First-principles data

Formula & Symmetry & System & Functional & Remark & Result \\
\hline
HgZnTe2 (mercury zinc telluride) & #31 & (100) slab, 8.9 Å thick & HSE06 & - & theoretical band gap E_g 1.82 eV \\
intermetallic Pd4In3Al & #146 & neutral Pd-on-Al antisite defect, 32 atoms/cell & r²SCAN & - & density of electronic states g(E) within roughly 0.4 eV on either side of the Fermi level 0.368 states/eV per atom \\
YCuS2 (yttrium copper sulfide) & #14 & neutral interstitial H atom, 32 atoms/cell & mBEEF & - & theoretical largest energy gap near the Fermi level 1.316 eV; theoretical electronic gap between occupied and empty levels 0.264 eV \\
Ga3PSb2 & #156 & - & PBEsol & - & density of electronic states g(E) within roughly 0.4 eV on either side of the Fermi level 0.064 states/eV per atom \\
Ag3ScAl2O6 (silver scandium aluminum oxide) & #12 & - & BEEF-vdW & - & ΔH_f -2.11 eV/atom \\
GaAlSe3 (gallium aluminum selenide) & #161 & (11-20) slab, 6.4 Å thick & r²SCAN & doubtful: the cells may differ in a second way, such as a distortion that only some of them made, so their differences needn't come from the stated change & valence band maximum below the vacuum level 5.87 eV \\
γ-vanadium dihydride & - & Mo dopant on a vanadium site, site fraction 1/16 & HSE12 & - & density of electronic states g(E) within roughly 0.4 eV on either side of the Fermi level 0.365 states/eV per atom \\
intermetallic W2Pd12InGa & #139 & - & r²SCAN & - & average volume per atom 15.2 Å³/atom \\
intermetallic La2AgAl7 & #115 & Zn dopant on an Al site (site 2 of 5), site fraction 1/28 & PBEsol & - & density of electronic states g(E) within roughly 0.4 eV on either side of the Fermi level 0.344 states/eV per atom \\
Hg3Zn2SeTe4(010) & #44 & 8.9 Å thick & PET-OMAD-S (machine-learned potential) & - & specific surface energy 0.21 J m⁻² \\
Ti2Ga5 & P4/mbm & - & PET-OMat-S (machine-learned potential) & - & bulk modulus K 85 GPa \\
intermetallic RuCu4Al10 & #139 & neutral interstitial C atom, 30 atoms/cell & r²SCAN & doubtful: a reported test of magnetic order or of stability may not show what is said of it & maximum displacement of a host atom from its unrelaxed position 2.645 angstrom \\
Mo2CoNi2Si4 (molybdenum cobalt nickel silicide) & #164 & - & optPBE-vdW & - & density of electronic states g(E) within roughly 0.2 eV on either side of the Fermi level 0.980 states/eV per atom \\
intermetallic Zr5Pb3 & #193 & Sc dopant on a Zr site (8-fold site), site fraction 1/20 & HISS & - & density of electronic states g(E) within roughly 0.4 eV on either side of the Fermi level 0.450 states/eV per atom \\
intermetallic CuAl5 & - & film with its surfaces parallel to the (110) planes, roughly 9 Å in thickness, a {111} face of the cubic parent, outermost aluminum substituted with indium & r²SCAN & doubtful & density of electronic states g(E) within roughly 0.2 eV on either side of the Fermi level 0.353 states/eV per atom \\
mitrofanovite Pt3Te4 & #166 & Lu dopant on a Pt site (next to 6 Te), site fraction 1/21 & PBEsol & doubtful & ΔE_sub -0.38 eV \\
PtPd8As2 & C2/m & (110) surface, 11.5 Å film & HSE06 & - & vacuum work function 4.73 eV \\
intermetallic SrMgHfPt2(100) & #119 & 6.5 Å thick & r2SCAN+SOC & doubtful: it includes the strain energy of another functional's geometry & specific surface energy 1.24 J m⁻² \\
MnPd14Ag & P4/mmm & neutral Ag-on-Pd antisite (site 2 of 5), 32-atom cell & MS-PBEl & - & density of electronic states g(E) within roughly 0.4 eV on either side of the Fermi level 1.099 states/eV per atom; spin polarization ratio near the Fermi energy -9.89 %; net spin magnetization integrated over the cell 15.47 μB; largest on-site spin moment 4.157 μB \\
intermetallic W5Ag(100) & #65 & 9.1 Å thick & EAM (force field) & - & specific surface energy 2.04 J m⁻² \\
SrMgGe (strontium magnesium germanide) & #62 & (001) slab, 16.9 Å thick & HSE06 & - & valence band maximum below the vacuum level 2.33 eV \\
intermetallic Mg2LaPt2(100) & #139 & 10.2 Å thick & N12 & - & vacuum work function 3.23 eV \\
Pb3SSeTe & C2/m & (100) surface, 19.5 Å film & r²SCAN & - & valence band maximum below the vacuum level 4.58 eV \\
intermetallic ZrGa2Al3(001) & #15 & 15.6 Å thick & r²SCAN & - & specific surface energy 0.79 J m⁻² \\
NaAlPb2O6 (sodium aluminum lead oxide) & #146 & Pd dopant on a Na site, site fraction 1/4 & HSE06 & doubtful: the moment doesn't fit the electron count, so bands are partly filled on this k-mesh & theoretical largest energy gap near the Fermi level 0.566 eV; theoretical electronic gap between occupied and empty levels 0.000 eV; net spin magnetization integrated over the cell 2 μB; largest on-site spin moment 1.397 μB \\
intermetallic BaSrPdAg & #216 & - & PET-OMAD-S (machine-learned potential) & - & bulk modulus K 35 GPa \\
Mg2Ga3AlO8 (magnesium gallium aluminum oxide) & #160 & neutral missing O atom (next to 2 Ga and 2 Mg), 28 atoms/cell & HSE06 & - & theoretical largest energy gap near the Fermi level 3.034 eV; theoretical electronic gap between occupied and empty levels 3.034 eV \\
Ba2WAlO6 (barium tungsten aluminum oxide) & #139 & neutral missing Ba atom, vs. pure elements, 30 atoms/cell & r²SCAN & - & formation enthalpy 3.07 eV \\
In2GaTeSe2 & #8 & two-dimensional structure, 1L nanosheet & GW (G₀W₀@r2SCAN) & - & theoretical minimum vertical band gap 2.950 eV \\
Sr2In3GaS8 (strontium indium gallium sulfide) & #16 & - & HSE06 & - & average distance from Ga to its 4 nearest neighbors 2.309 angstrom \\
Ba2Mg4AgAuSi2 & #38 & - & PET-MAD-S 1.6 (machine-learned potential) & - & isotropic aggregate V_S 2.345 km/s; Debye characteristic temperature from elastic data 265.7 K \\
CdHg3Te4 & R3m & (11-20) surface, 6.9 Å film & HISS & - & conduction band minimum below the vacuum level 3.83 eV \\